We ran r2SCAN+rVV10 on Na2YScTe4 (space group No. 10) and found that its hole mass (along a) is 0.34 m_e, its hole mass (along b) is 0.37 m_e and its hole mass (normal to the ab plane) is 2.8 m_e.
We ran r2SCAN+U on CaLa3Mn4O10 (space group No. 7) and found that its hole mass (along a) is 0.33 m_e and its hole mass (along b) is 4.9 m_e.
We ran r2SCAN+rVV10 on Rb3YCl6 (space group No. 15) and found that its hole mass (along c) is 3.2 m_e and its hole mass (along b) is 12 m_e.
When KNaLiPS4 (space group No. 82) is calculated with DFT (r2SCAN), the hole mass (in the ab plane) is 2.7 m_e and the hole mass (along c) is 1.8 m_e.